Within DFT (PBEsol), interstitial C solute at the asymmetric Σ17 grain boundary in fluorite-phase CoSi$_2$ with boundary planes (1 -5 5) and (-7 -1 1) and misorientation angle 61.9° (site no. 14 of 107 in order of increasing energy from a machine-learning potential, 0.99 solutes per nm²) (remark: not checked against measurements) is found to have an E$_{seg}$ (vs. most stable site in bulk CoSi$_2$, negative = bound) of -0.35 eV.